Simulation summary

A Pt interstitial defect in α-Al2O3 (μ_tot(q = +3) = 1 μB, μ_tot(q = +2) = 0 μB) was studied in DD-r2SCAN (remark: the same atoms are lower as another defect; a lower electronic state was found; such values missed their lab check), where its Franck–Condon energy EFC in final charge state +3, from the ground-state geometry of initial charge state +2 equals 1.64 eV, its dimensionless Huang–Rhys coupling constant S for the defect relaxing in charge state +3 from its charge +2 geometry equals 28, its effective phonon energy at charge +3, +3/+2 configuration coordinate equals 51 meV, its Franck–Condon energy EFC in final charge state +2, from the ground-state geometry of initial charge state +3 equals 1.77 eV, its dimensionless Huang–Rhys coupling constant S for the defect relaxing in charge state +2 from its charge +3 geometry equals 31 and its effective phonon energy at charge +2, +3/+2 configuration coordinate equals 51 meV.
Within harmonic transition-state theory on RPBE//rev-vdW-DF2, the SiCl3CH3* → CH3* + SiCl3* step on the Ni/Si-terminated NiSi(010) slab (bulk axes ordered b < a < c) (remark: a lower path, on which other bonds change too, may exist; only an estimate, as no saddle converged; the reactant is unbound in this method, so this means little) is found to have a log10(kf/s⁻¹) at 200 °C of -9.6, a log10(kf/s⁻¹) at 300 °C of -5.8 and a log10(kf/s⁻¹) at 400 °C of -3.1.
A Si atom (bonded to 1 O at 1.68 Å and 3 Si at 2.34 to 2.35 Å; 2.0 Å from the defect's centre; 0.7 Å into the Si from the interface) at a regular Si-Si bond with added H (charge +1; 0.1 Å into the Si from the interface) in a stack of (001)Si/SiO2 structure was studied in r2SCAN ΔSCF on HSE06 geometries (remark: atoms' shifts narrowly missed their lab check; one small model of the interface; the passivant doesn't stay bonded at the defect; the named bond stays whole, and another breaks; the frozen core made Si's shifts 12% too large in test molecules), where its Si 2p BE shift vs. the same atom without the defect equals 0.42 eV.
Within rev-vdW-DF2//r2SCAN+rVV10, the etch step Cl(g) → Cl (on its neighbour Si), with the surface's C-Si (the named bond) parted (the first reaction of Cl• near the C-Si dimer bond of (*Si)2(*SiCl)CCl; C in place of the reacting Si atom) on Si(100) 2×1 with both atoms of every dimer bearing one Cl (A = 1.18 nm² per surface cell) (remark: not checked against measurements; its electronic state is in doubt; without the halogen atom's spin-orbit coupling) is found to have a reaction energy from the separated reactants to the product of -2.22 eV.
interstitial O near the interface of amorphous ZrO2 on amorphous Al2O3 (5.1 Å into the amorphous Al2O3 from interface 2, bonded to 2 O at charge +2, bonded to 3 Al at charge -2) was studied in HISS (remark: one site in one model; a metastable level in HSE06; the defect moves or rebonds away from this site; not converged with the cell's size; the same calculation in HSE06 missed its lab check), where its Et − Ev (-1/-2), a-ZrO2 equals 2.09 eV.
Within HSE06, a N–Y defect pair (N(O)–Y(Zr)) in zircon (ZrSiO4) (lowest-energy structure taken separately for each charge) (remark: the pair may not be bound; not checked against measurements) is found to have a formation enthalpy change ΔHf of the defect (q = -2, EF = E_VBM) at -1.5% hydrostatic volumetric strain of 268 meV, a formation enthalpy change ΔHf of the defect (q = -2, EF = E_VBM) at +1.5% hydrostatic volumetric strain of -270 meV, a ΔE_form (-2% biaxial strain, (001) plane, q = -2, EF at VBM) of 410 meV, a ΔE_form (+2% biaxial strain, (001) plane, q = -2, EF at VBM) of -395 meV, a formation energy at -1% strain under [100] uniaxial stress relative to the unstrained crystal, charge state -2, energetically most favourable orientation, Fermi level at the valence band maximum of 91 meV and a formation energy at +1% strain under [100] uniaxial stress relative to the unstrained crystal, charge state -2, energetically most favourable orientation, Fermi level at the valence band maximum of -100 meV.
Within ωB97M-V/SMD//B3LYP-D4, the aqueous cleavage of the Si-P bond of SiH2(OH)-PH2 (a cluster model of phosphorus-doped silicon) by acid hydrolysis with H3O⁺ (3 further explicit waters, etchant at 1 mol/L, direct path with no adduct) (remark: this method missed its lab check; probably too high, as the hydronium must stay beside the bond) is found to have a ΔEel(separated reactants → reactant complex) of -28.9 kJ/mol, an electronic energy of TS1 relative to separated reactants, H transfer of 27.4 kJ/mol, an electronic energy of the intermediate relative to separated reactants, bond intact of -0.6 kJ/mol and an electronic energy change from the isolated reactants to the product complex of -88.4 kJ/mol.
A Ca–Hf defect pair (Ca(Al)–Hf(Al)) in 2H-AlN (charge -1, spin 1/2, about C1 symmetry, nucleus: Al with 4 N at 1.81 to 1.90 Å, 3.29 Å from the atom with the most spin) was studied in PBEsol on HSE06 geometries (remark: the isotropic part lacks core polarization), where its ²⁷Al isotropic hyperfine coupling constant equals 42.1 MHz and its ²⁷Al anisotropic hyperfine constant b (A∥ = a + 2b) equals 1.36 MHz.
Within optB88-vdW//rev-vdW-DF2, the Cl adatom on CH3-precovered, Si-terminated TaSi2(10-12) (7.9 CH3 per nm²) (lateral cell area: 1.53 nm²) (remark: the same calculation in rev-vdW-DF2 missed its lab check on clean surfaces; the surface itself rearranges; the layer has a lower arrangement that the search missed) is found to have an adsorption energy E_ads (negative = bound) of -3.71 eV and a change in adsorption energy relative to the clean surface (positive = weaker binding) of -0.14 eV.
Within G0W0@ωB97X-D3(BJ)//ωB97X-D3(BJ), gaseous InBr3(NHMe2) (name: tribromo(dimethylamine)indium) (remark: not checked against measurements) is found to have a BE of occupied level 2 (levels counted from the highest, degeneracies grouped) of 10.4 eV, a BE of occupied level 3 (levels counted from the highest, degeneracies grouped) of 10.6 eV, a BE of occupied level 4 (levels counted from the highest, degeneracies grouped) of 11.6 eV, a BE of occupied level 5 (levels counted from the highest, degeneracies grouped) of 11.9 eV, a BE of occupied level 6 (levels counted from the highest, degeneracies grouped) of 14.3 eV and a BE of occupied level 7 (levels counted from the highest, degeneracies grouped) of 14.6 eV.
Within r2SCAN+rVV10, ClF3 adsorbed on the hydroxylated bixbyite Y2O3 (111) surface (3.1 bridging OH nm⁻²) (coverage 0.52 per nm², reacted: split into F2Cl (on O and Y) and F (on Y), 1 Cl-F bond opened) (remark: not checked against measurements; other products may be lower) is found to have an adsorption energy with surface reaction, referenced to the gas-phase molecule (exothermic negative) of -4.70 eV.
An O atom (bonded to 1 In, 1 Ga and 1 Zn; 3.06 Å from the defect) at an O vacancy with one H 3.5 Å away (charge -1; as H on metal; the missing O was bonded to 3 In and 1 Ga; the metals nearest to the vacant site are In at 1.6 Å, In at 1.8 Å, In at 2.2 Å, Zn at 3.5 Å and Ga at 3.6 Å) in a-InGaZnO4 was studied in LAK on r2SCAN geometries (remark: such values missed their lab check; a learned potential made the glass; metals trap two of the electrons, and in HSE06 such forms are almost never as stable as charge +1; the sign means little, as η is near 1), where its ¹⁷O QCC (C_Q) equals -4.42 MHz.
Within HSE06 ΔSCF on r2SCAN geometries, an In atom (with a share of the trapped electrons; neighbours O at 2.18, 2.19, 2.24 and 2.33 Å; nearest metal In at 3.14 Å; 2.86 Å from the defect) at interstitial H (charge -1; as a hydroxyl; nearest metals Zn at 2.3 Å, In at 2.5 Å, In at 2.7 Å, In at 2.8 Å and In at 2.9 Å) in amorphous indium zinc oxide with an atomic In:Zn ratio of 2:1 (remark: not checked against measurements; a learned potential made the glass; it may ionize in a larger cell; metals trap two of the electrons, and in HSE06 such forms are almost never as stable as charge +1; without the cell's charged background, about 0.2 eV higher per unit of positive charge) is found to have an EB(In 3d) − ⟨EB(In 3d, defect-free film)⟩ of -0.13 eV.
Within r2SCAN, the defect pair of ruthenium and off-center oxygen, each replacing one nickel atom, in cubic NiAl [Pm-3m, #221] (CsCl-type, supercell with 108 lattice sites) is found to have a pair separation r(Ru–O) for the most stable structure identified of 4.15 Å.
Within HSE06 on r2SCAN geometries, 3C-SiC (F-43m) with Se on 3.12% of the Si sites (1.5×10²¹ cm⁻³) (periodic array of neutral dopants, at the undoped r2SCAN lattice, site symmetry -43m, no spin-orbit coupling) (remark: not checked against measurements; another form is close in energy, and other methods may prefer it) is found to have a Fermi energy measured from the bottom of the conduction band for rigid filling of the undoped host bands with as many electrons of 0.983 eV and a rigid-band DOS at EF of the host at the same n-type carrier concentration of 5.4e+21 per eV per cm³.
the HfSi(210) surface reaction SiBr2Cl2* → SiBr2Cl* + Cl* (Si-terminated slab, cell edges b < c < a) was studied in r2SCAN+rVV10//rev-vdW-DF2 (remark: the same calculation in rev-vdW-DF2 missed its lab check; the saddle is mainly another motion than the bond's breaking), where its forward activation barrier from the adsorbed reactant equals 0.38 eV and its transition-state energy referenced to the vapor-phase reactant equals -0.46 eV.
Within r2SCAN-D4//ωB97X-D3(BJ), the gas-phase reaction CpIn + HI → InI + C5H6 (remark: the same calculation in ωB97M-V missed its lab check on activation energies) is found to have an enthalpy barrier at 298 K with respect to the free reactants on the singlet potential energy surface of 17.3 kJ/mol.
Within r2SCAN+rVV10//rev-vdW-DF2, the Mo(C6H6)2 + SiH3CH3 reaction Mo(C6H6)2(g) + 2 SiH3CH3(g) → MoSi2(s) + 2 C6H6(g) + C2H4(g) + 4 H2(g) (remark: this method missed its lab check, putting depositions too far uphill) is found to have an electronic reaction energy ΔEr of -1.20 eV, a ΔG_rxn (200 °C, each gas at 1 bar) of -3.71 eV, a ΔG_rxn (300 °C, each gas at 1 bar) of -4.16 eV and a ΔG_rxn (400 °C, each gas at 1 bar) of -4.63 eV.
Within r2SCAN, anion-site P-doped (4.17%) layered hexagonal Al0.75Sc0.25N, constrained flat (stress-free, Al36Sc12P2N46 SQS supercell, one configuration) (remark: not checked against measurements) is found to have an energy relative to the wurtzite-type (B4) structure of 196.9 meV per formula unit.
Within RPBE//rev-vdW-DF2, the reaction MoNI3* + H* → MoNI2* + HI* on Mo/N-terminated β-Mo2N(001) (remark: the program warned about an electronic state; the barrier may be far too high, as the path may not begin at the reactant's lowest pose; the path's real top is probably higher; probably too high; only an estimate, as no saddle converged) is found to have an activation barrier from reactants adsorbed at infinite separation of 2.04 eV.
Within LAK on r2SCAN geometries, an O atom (bonded to 2 Ga and 1 Zn at 1.85 to 2.00 Å) in In-Ga-Zn oxide (amorphous, 1:3:6 metal atomic ratio) (pristine, quenched model 5) (remark: such values missed their lab check; a learned potential made the glass) is found to have a ¹⁷O QCC (C_Q) of 4.17 MHz.
Within HSE06, interstitial O near the interface of monoclinic HfO2(001) on amorphous SiO2 (0.3 Å into the monoclinic HfO2 from interface 2, bonded to 2 Si at charge +2, bonded to 2 Si at charge -2) (remark: one site in one model; the defect moves or rebonds away from this site; its depth differs with its charge) is found to have a spin-only total magnetic moment of the supercell, charge state +1 of 1 μ_B, a nearest-neighbor distance of the O atom, to Si, charge state +1 of 1.602 Å, a Q(O) from IAO analysis, charge state +1 of -0.92 e and a maximum Hirshfeld spin moment on a single atom (O), charge state +1 of 0.57 μ_B.
Cr on the Al site in zinc-blende AlAs [F-43m, #216] (lowest-energy structure taken separately for each charge) was studied in DD-r2SCAN (remark: not checked against measurements), where its min eig(Pij), elastic dipole tensor, q = -1, EF − E_VBM = 0 (positive for expansion) equals -0.6 eV, its middle principal elastic dipole moment at charge -1, Fermi level at VBM (sign convention: positive expands the crystal) equals 3.8 eV and its P_max(q = -1, EF = E_VBM), largest eigenvalue of the elastic dipole tensor (positive = expansion) equals 3.8 eV.
Ti on V's site in VN [P-6m2] (rich limits set by the pure elements or spontaneous vacancies, ignoring other compounds) was studied in r2SCAN (remark: not checked against measurements), where its heat of solution of bulk titanium at the V-rich limit equals -0.25 eV and its heat of solution of bulk titanium at the N-rich limit equals -2.96 eV.
Vanadium on the Ge site in α-quartz GeO2 [P3_121, #152] was studied in DD-RSH-CAM, where its nearest-neighbor V-O distance (charge state +1) equals 1.66 Å, its V displacement from the ideal lattice site, charge state +1 equals 0.01 Å, its nearest-neighbor V-O distance (charge state 0) equals 1.75 Å, its V displacement from the ideal lattice site, charge state 0 equals 0.02 Å, its nearest-neighbor V-O distance (charge state -1) equals 1.86 Å and its V displacement from the ideal lattice site, charge state -1 equals 0.07 Å.
An O atom (bonded to 2 Ga and 1 Zn; 2.54 Å from the defect) at an O vacancy with one H 3.5 Å away (charge -1; as H on metal; the missing O was bonded to 2 Ga and 1 Zn; the metals nearest to the vacant site are Ga at 1.3 Å, Ga at 1.8 Å, Zn at 2.1 Å, Ga at 3.2 Å and Ga at 3.5 Å) in amorphous Ga-Zn oxide (Ga:Zn = 2:1) was studied in LAK on r2SCAN geometries (remark: such values missed their lab check; a learned potential made the glass; metals trap two of the electrons), where its ¹⁷O QCC (C_Q) equals 4.01 MHz.
decomposition of adsorbed CCHCH2CHCCHCHCO to adsorbed CHCHCCHCH2CHC and adsorbed CO on the Pt(111) surface was studied in RPBE//rev-vdW-DF2, where its forward activation barrier from the adsorbed reactant equals 0.71 eV.
Within RPBE//rev-vdW-DF2, the reaction Ru(PhEt)(chd)* → Ru(PhEt)* + chd* on Ru(0001) precovered with 0.6 PhEt per nm² (1.59 nm² cell, PhEt: ethylbenzene, chd: 1,3-cyclohexadiene) (remark: the barrier may be too high, as the path starts above the reactants' lowest state; further bonds break past the saddle) is found to have a transition-state energy referenced to the vapor-phase reactant of 4.94 eV.
Within DLPNO-CCSD(T)/CBS//B3LYP-D4 plus ωB97M-V/SMD solvation, the aqueous-phase reaction of Ge(OH)3-OH with F⁻ that breaks the Ge–O bond (3 additional explicit water molecules, 1 M etchant, associative mechanism) (remark: this method missed its lab check) is found to have a log10 of the pseudo-first-order Eyring rate constant per bond in s⁻¹ at 25 °C and 1 mol/L etchant of -0.8.
Within HSE06-D3(BJ)//r2SCAN+rVV10, the reaction In* + 3 F* + en(g) → In vacancy + InF3(en)(g) (en = ethylenediamine) at a top In atom (originally bonded to 6 F) on InF3(01-12) facet (A = 1.17 nm² per surface cell) (remark: not checked against measurements) is found to have an energy of the overall reaction per atom removed of 2.72 eV.
Si3Ge (P-4m2) with As on 1.04% of the Si sites (3.8×10²⁰ cm⁻³) (ordered alloy, periodic array of neutral dopants, site beside 2 Si and 2 Ge, at the undoped r2SCAN lattice, site symmetry mm2, no spin-orbit coupling) was studied in TASK on r2SCAN geometries (remark: not checked against measurements; another form is close in energy, and other methods may prefer it; the sampled k-points may miss some valleys), where its electron Fermi energy referenced to the conduction band edge equals 0.338 eV.
Within r2SCAN ΔSCF on r2SCAN+rVV10 geometries, a surface O atom (bonded to H and 2 Zr; donating an H bond to O; 0.3 Å below the adsorbate-free surface's top heavy atom) beside intact adsorbed SiMe3(OEt) on OH-terminated m-ZrO2(-111) (4.5 bridging OH nm⁻²) (θ = 0.75 nm⁻²) (remark: its lab check passed, but had no case like this; a bond of the surface opens) is found to have an EB(O 1s) (adsorbate-free surface E_vac = 0, calibrated to one experimental line) of 535.53 eV, a ΔEB(O 1s) relative to the substrate line of 0.87 eV, an O 1s BE shift from the substrate line (initial-state part only) of 0.05 eV and a final-state term of ΔEB(O 1s) relative to the substrate peak of 0.82 eV.